Formula	Symmetry	Case	Theory	Remark	Result
Pt3S2Se4	P-3m1	Ga substituting for Pt (next to 6 Se), 1 in 12	r2SCAN+rVV10	-	average DOS within approximately ±0.4 eV of the Fermi level 0.159 states/eV per atom
Si6C5Ge	P1	neutral C vacancy (site 1 of 5), 24-atom cell	DFT-PBEsol	-	average DOS within approximately ±0.4 eV of the Fermi level 0.088 states/eV per atom
Ga2NP	P3m1, #156	-	DFT (LDA)	-	average DOS within approximately ±0.4 eV of the Fermi level 0.075 states/eV per atom
VNbO4	I41md, #109	Nb-site W, x_W = 16.7%	DFT-r2SCAN	-	average DOS within approximately ±0.4 eV of the Fermi level 0.215 states/eV per atom; spin polarisation near the Fermi level 92.93 %; total magnetization of the cell 13 μB; largest local spin magnetic moment μ_spin 1.599 μB
rutile-type CrO2	-	Cr-site vanadium, 1 out of 8	DFT-PBEsol	-	average DOS within approximately ±0.4 eV of the Fermi level 0.361 states/eV per atom; total magnetization of the cell 15 μB; largest local spin magnetic moment μ_spin 1.790 μB
LiLaAg2	P4/mmm	-	PW91	-	average DOS within approximately ±0.4 eV of the Fermi level 0.636 states/eV per atom
W3Mn3C	Fd-3m	neutral Mn vacancy (12-fold site), 28-atom cell	DFT-PBEsol	-	average DOS within approximately ±0.4 eV of the Fermi level 0.961 states/eV per atom; total magnetization of the cell 0.002 μB; largest local spin magnetic moment μ_spin 0.002 μB
RhNiAl2	P4/mmm	-	DFT-r2SCAN	-	average DOS within approximately ±0.4 eV of the Fermi level 0.396 states/eV per atom
TaNbC2	P4/mmm	-	DFT-PBEsol	-	average DOS within approximately ±0.4 eV of the Fermi level 0.337 states/eV per atom
Mg2Pb	Fm-3m	Cu substituting for Mg, 1 in 16	DFT-PBE	-	average DOS within approximately ±0.4 eV of the Fermi level 0.183 states/eV per atom
Be2YTaSi2	P-3m1	-	DFT-PBE	-	average DOS within approximately ±0.4 eV of the Fermi level 0.215 states/eV per atom
Pt2Ni2Si3Ge	I4mm, #107	-	DFT-PBEsol	doubtful: the average over energy may be far from the value at the Fermi level itself, and can even change the other way	average DOS within approximately ±0.4 eV of the Fermi level 0.255 states/eV per atom